Calculated properties

1. PbHfO₃ (Amm2), in the PbTiO₃ lattice: WC conduction-band effective mass 0.29 mₑ
2. Mg₂LaTaO₆ (R3̄): rMS-RPBEl absorption edge at α = 10 μm⁻¹ 4.620 eV, optical reflectance for 589 nm light 12.89 %, n(589 nm) 2.121, 589 nm extinction coefficient 0.000, n(193 nm) 2.066, 193 nm extinction coefficient 1.069